Simulation summary

formula; symmetry; system; functional; remark; ballistic conductance at -0.2 eV relative to the Fermi level [G₀]; ballistic conductance at -0.1 eV relative to the Fermi level [G₀]; ballistic conductance at +0.1 eV relative to the Fermi level [G₀]; ballistic conductance at +0.2 eV relative to the Fermi level [G₀]
Si2W; I4/mmm; freestanding [110]-oriented nanowire, 2 nm in diameter,, 106 atoms per repeat, as W36Si70, 300 K, current along the wire; PBEsol on rescaled r2SCAN geometries; not checked against measurements; 8.21; 8.11; 12.0; 11.7
Al3Os2; I4/mmm; freestanding [100]-oriented nanowire, 1.5 nm in diameter,, 40 atoms per repeat, as Al24Os16, 300 K, current along the wire; PBEsol on rescaled r2SCAN geometries; "not checked against measurements; functionals differ widely on its moments; its moments gain little, and may vanish with more k-points"; 15.2; 14.1; 13.7; 13.6